Calculated properties

1. Ti3Sn (Pm-3m, no. 221): SG4 DOS within ~0.4 eV of E_F 1.509 states/eV per atom
2. AuSb2F12 (P-1, no. 2), neutral fluorine vacancy defect (VF) (site 2 of 6), periodic cell with 30 atoms: rVV10 (remark: doubtful: a label or description may not fit the structure that was computed) DOS within ~0.4 eV of E_F 0.209 states/eV per atom
3. Zr3AlN (Cmcm, no. 63): optB88-vdW DOS within ~0.4 eV of E_F 0.632 states/eV per atom
4. NbW2MoSe8 (Cm, no. 8), neutral niobium-on-tungsten antisite defect (NbW) (site 2 of 2), periodic cell with 24 atoms: rVV10 DOS within ~0.4 eV of E_F 0.492 states/eV per atom
5. CaLa3Se4 (Pm-3m): LDA DOS within ~0.4 eV of E_F 0.445 states/eV per atom
6. Mg3Au2Zn (P4/mmm, no. 123), neutral magnesium vacancy defect (VMg) (next to 4 Au, 6 Mg and 4 Zn), periodic cell with 24 atoms: BEEF-vdW DOS within ~0.4 eV of E_F 0.301 states/eV per atom
7. HfPd9Zn2 (P4/mmm, no. 123), iron dopant on a palladium site (FePd) (site 3 of 4), substitution level 1/18: r2SCAN+rVV10 DOS within ~0.4 eV of E_F 0.589 states/eV per atom, DOS spin polarization near E_F -11.05 %, M_tot per cell 4.951 μB, largest local magnetic moment (spin contribution) 3.539 μB
8. V5S4 (I4/m): r2SCAN+D3(BJ) DOS within ~0.4 eV of E_F 0.574 states/eV per atom
9. LaZr2Ir2 (I4/mmm, no. 139), neutral lanthanum-on-zirconium antisite defect (LaZr), periodic cell with 25 atoms: r2SCAN-L DOS within ~0.4 eV of E_F 0.785 states/eV per atom
10. Sc2Pt3CuSi4 (P-4m2, no. 115), neutral silicon self-interstitial (Si_i), periodic cell with 40 atoms: HSE06 DOS within ~0.4 eV of E_F 0.281 states/eV per atom
11. Ta13Mo3 (Amm2, no. 38), neutral tantalum vacancy defect (VTa) (site 5 of 7), periodic cell with 32 atoms: HSE06 DOS within ~0.4 eV of E_F 0.886 states/eV per atom
12. BaRh2P2 (I4/mmm), Ir substituting for Rh, 1 in 10: r2SCAN DOS within ~0.4 eV of E_F 0.632 states/eV per atom
13. Y5Si3 (Fmmm, no. 69), germanium dopant on a silicon site (GeSi) (10-fold site), substitution level 1/12: r2SCAN DOS within ~0.4 eV of E_F 0.972 states/eV per atom
14. CaSi3 (I4/mmm), Mg substituting for Ca (17-fold site), 1 in 16: PBEsol DOS within ~0.4 eV of E_F 0.357 states/eV per atom
15. La6RhSb2 (P31m, no. 157), neutral nitrogen interstitial defect (N_i), periodic cell with 27 atoms: v2-sregTM DOS within ~0.4 eV of E_F 1.067 states/eV per atom
16. HfRhNiZn (I-4m2, no. 119): HISS DOS within ~0.4 eV of E_F 0.269 states/eV per atom